{"formula": "cubic hafnium oxide", "sg": "Fm-3m, no. 225", "xc": "PBE0@PBE", "calculated bandgap energy [eV]": 6.39, "experiment": "HfO2 (phase not stated): band gap 5.8 eV (approximate)"}
{"formula": "BaNa2S2", "sg": "P-3m1, no. 164", "case": "keeping the BaAg2S2 lattice", "xc": "HSE06@PBE", "calculated bandgap energy [eV]": 4.04}
{"formula": "natrite (sodium carbonate)", "case": "+3% uniaxial deformation along [001], cell otherwise fixed", "xc": "HSE06@PBE", "calculated bandgap energy [eV]": 5.73}
{"formula": "O6SnSr2Zr", "sg": "I4/m, no. 87", "case": "biaxially strained by +0.75% in the (100) plane", "xc": "PBEsol", "calculated bandgap energy [eV]": 4.00}